DFT results

We ran r²SCAN+D3(BJ)-ATM on a (010)-oriented surface of HfNbTi2C4 [Cm, No. 8] (thickness t = 7.8 Å) and found that its E_surf is 3.9 J/m2. We ran r²SCAN+D4 on a (110)-oriented surface of BeCN2 [I-42d, No. 122] (thickness t = 5.4 Å) and found that its VBM depth below vacuum is 6.8 eV. When a W_Mo center (site 1 of 2) in ZrTaMo2S8 [Pmm2, No. 25] (1-in-4 replacement) is calculated with r²SCAN+SOC, the density of states within about 0.4 eV of the Fermi energy is 0.447 states/eV per atom. We ran GGA-PBEsol on a Sc_Cu center (site 2 of 2) in Cu3Nb2O8 [P-1, No. 2] (doped with 16.7% scandium) (remark: not the ground state) and found that its maximum local spin moment is 0.565 μB.